Computed values

With r2SCAN+U, we obtain for Ba2CuUO6 [I4/m] a calculated density of 7.50 g/cm^3 and an E_hull (compound itself excluded from the hull) of 16 meV/atom. With r2SCAN meta-GGA, we obtain for Co2NbSb [Fm-3m] a calculated density of 9.53 g/cm^3, an E_hull (compound itself excluded from the hull) of 311 meV/atom, an atomisation energy per atom of 4.57 eV per atom and a total DOS at the Fermi energy of 0.07 per eV per atom.